First-principles data

crystal & space group & case & method & remark & result \\
\hline
m-HfO₂ & - & Sr_Hf-Nb_Hf complex, charge 0, spin 1/2, about C1 symmetry, nucleus: Nb with 7 O at 1.83 to 2.27 Å, part of the defect, 3.87 Å from the atom with the most spin & PBEsol on HSE06 geometries & transition-metal guests' couplings missed their lab check; this charge is never the stable one & isotropic HFCC of niobium-93 -0.38 MHz; anisotropic hyperfine constant b of ⁹³Nb (A∥ = a + 2b) 0.20 MHz \\
4H-SiC & - & Nb_Si defect, 4H polytype, charge -1, spin 1, on the quasi-cubic site of Si, about C3v symmetry, nucleus: Nb with 5 C at 2.08 to 2.78 Å, part of the defect and with the most spin & r²SCAN on HSE06 geometries & transition-metal guests' couplings missed their lab check; much of the isotropic part may be the PAW potential's error; the PAW potential put a test molecule's isotropic part far off; the orbital term is left out, and may be large; in a test radical the isotropic part was over 25% off the all-electron value & isotropic HFCC of niobium-93 -151 MHz \\
MgO & Fm-3m & Nb on Mg's site, charge +2, spin 1/2, about D4h symmetry, nucleus: Nb with 6 O at 2.00 to 2.09 Å, part of the defect and with the most spin & HSE & transition-metal guests' couplings missed their lab check; much of the isotropic part may be the PAW potential's error; the PAW potential put a test molecule's isotropic part far off; the orbital term is left out, and may be large & isotropic HFCC of niobium-93 -261 MHz \\